Simulation summary

| Crystal | Case | Functional | Remark | Result |
|---|---|---|---|---|
| amorphous InGaZnO4 of low density (5.53 g/cm³) | H atom (neighbours Ga at 1.54 Å (which has 3 O); nearest O at 2.76 and 2.80 Å) at an O vacancy holding one H (charge 0; as H on metal; the missing O was bonded to 3 In and 1 Ga; nearest metals Ga at 1.9 Å, In at 2.6 Å, In at 2.6 Å, In at 3.2 Å and Ga at 3.2 Å) | HSE06 on r2SCAN geometries | not checked against measurements; a learned potential made the glass; this form is never the stable one in HSE06 | Fermi contact term of the ¹H hyperfine interaction 20.8 MHz; weakest principal hyperfine coupling to the hydrogen-1 nucleus 18.8 MHz; A_mid(¹H) (hyperfine principal value of intermediate magnitude) 19.2 MHz; principal ¹H hyperfine coupling constant of greatest magnitude 24.4 MHz |
| AlN(10-10), with one OH on each top Al and one H on each top N, after adsorbing 6.5 HCl per nm² | reaction HCl(g) → HCl(surface, split or whole), 0.93 nm² cell | RPBE//r2SCAN+rVV10 | not checked against measurements; a rebuilt layer, which a real surface needn't reach; the starting surface has a lower form | ΔE_r averaged over coverage from 0 to this value -0.85 eV; average reaction energy from 4.3 per nm² to this coverage -1.22 eV |